Crystal & Space group & System & Method & Result & expt. \\
\hline
CsCl-type ZrRu & - & - & DFT-PBEsol & highest zone-centre vibration of the computed cell 217.0 cm⁻¹; Poisson's ratio (Hill average) 0.312; longitudinal speed of sound in a polycrystal 5.758 km/s; transverse speed of sound in a polycrystal 3.011 km/s; elastic Debye temperature 390.9 K & - \\
NbMoV4 & I-4m2 & - & PET-OMat-S (machine-learned potential) & highest zone-centre vibration of the computed cell 397.4 cm⁻¹; energy of mixing from NbV2 and MoV2 in the Fd-3m structure -24.87 meV/atom & - \\
CuCdGaSe3 & Cm & - & PET-MAD-S 1.6 (machine-learned potential) & highest zone-centre vibration of the computed cell 252.1 cm⁻¹ & - \\
Ca3Al3Si2TaO14 & P321 & - & DFT (r2SCAN) & highest zone-centre vibration of the computed cell 1000 cm⁻¹ & - \\
BaSr3Zn2As2Sb2 & Pm & - & DFT-PBEsol & highest zone-centre vibration of the computed cell 260.4 cm⁻¹; energy of mixing from Ba2ZnAsSb and Sr2ZnAsSb in the P21/m structure 4.131 meV/atom & - \\
Mg3ZnGe2O8 & R-3m & - & DFT (r2SCAN) & highest zone-centre vibration of the computed cell 768.0 cm⁻¹; energy of mixing from Mg2GeO4 and Zn2GeO4 in the Fd-3m structure -2.740 meV/atom & - \\
Sb2Se2BrCl & Pm & - & r2SCAN+D3(BJ) & highest zone-centre vibration of the computed cell 220.2 cm⁻¹; energy of mixing from SbSeCl and SbSeBr in the P3m1 structure 1.246 meV/atom & - \\
MgHgTeSe & Cm & - & hybrid DFT (HSE06) & highest zone-centre vibration of the computed cell 276.3 cm⁻¹; energy of mixing from MgHgSe2 and MgHgTe2 in the Cm structure -7.456 meV/atom & - \\
PtIn2 & Fm-3m & - & DFT-PBEsol & highest zone-centre vibration of the computed cell 166.6 cm⁻¹ & - \\
Y2Si3N6 & C2/m & - & DFT (r2SCAN) & highest zone-centre vibration of the computed cell 991.4 cm⁻¹ & - \\
AgBiSeF2 & Cmcm & - & hybrid DFT (HSE06) & highest zone-centre vibration of the computed cell 380.5 cm⁻¹ & - \\
VNi & P2/m & on the lattice of VRh & SevenNet-l3i5 (machine-learned potential) & highest zone-centre vibration of the computed cell 195.9 cm⁻¹ & - \\
AlSe2 & P-1 & - & r2SCAN+D3(BJ) & highest zone-centre vibration of the computed cell 465.5 cm⁻¹ & - \\
strontium acetylide-II & C2/c & - & DFT-PBEsol & highest zone-centre vibration of the computed cell 1875 cm⁻¹ & - \\
MgCd3S4 & I-42m & - & DFT-PBEsol & highest zone-centre vibration of the computed cell 338.6 cm⁻¹ & - \\
SiGe7 & R3 & - & PET-OMat-S (machine-learned potential) & highest zone-centre vibration of the computed cell 332.4 cm⁻¹; energy of mixing from Si and Ge in the Ia-3 structure 12.55 meV/atom & - \\
Lu2BiSbO8 & C2 & - & revPBE0+SOC & highest zone-centre vibration of the computed cell 719.8 cm⁻¹ & - \\
tantalum oxide triiodide & C2/m & - & rVV10 & highest zone-centre vibration of the computed cell 411.1 cm⁻¹ & - \\
CsZnInBr4Cl2 & C2 & - & hybrid DFT (HSE06) & highest zone-centre vibration of the computed cell 239.4 cm⁻¹; energy of mixing from CsZnInCl6 and CsZnInBr6 in the P312 structure 0.443 meV/atom & - \\
Al4S4TeSe & Imm2 & - & DFT (LDA) & highest zone-centre vibration of the computed cell 495.7 cm⁻¹; energy of mixing from Al2S2Se and Al2S2Te in the I41md structure 1.375 meV/atom & - \\
Na3AgBr3I & Pm-3m & - & vdW-DF-cx & highest zone-centre vibration of the computed cell 209.0 cm⁻¹ & - \\
BaSr2PbSb2O & I4mm & - & hybrid DFT (HSE06) & highest zone-centre vibration of the computed cell 269.0 cm⁻¹ & - \\
SiSn & C2/c & - & DFT-PBEsol & highest zone-centre vibration of the computed cell 472.7 cm⁻¹ & - \\
Nb3Ir & Pm-3n & - & DFT-PBEsol & highest zone-centre vibration of the computed cell 291.7 cm⁻¹; Poisson's ratio (Hill average) 0.304; longitudinal speed of sound in a polycrystal 5.721 km/s; transverse speed of sound in a polycrystal 3.037 km/s; elastic Debye temperature 395.5 K & Debye temperature = 377 K (A15) \\